Within r2SCAN+U+rVV10, C4H14N2O10Te2V2 [P21/c, no. 14] is found to have a calculated smallest direct gap of 3.30 eV, a calculated band-gap energy (incl. SOC) of 3.26 eV and a calculated direct gap Eg,dir with spin-orbit coupling included of 3.29 eV. Within hybrid DFT (HSE06), the silver cadmium chloride Ag3CdCl8 [C2/m, no. 12] is found to have a calculated smallest direct gap of 1.11 eV. Gd(OH)S [P21/m, no. 11] was studied in DFT (r2SCAN), where its calculated smallest direct gap equals 3.28 eV. Within hybrid DFT (HSE06), α-titanium nitride bromide [Pmmn, no. 59] is found to have a calculated smallest direct gap of 1.60 eV and a calculated band-gap energy (incl. SOC) of 1.60 eV.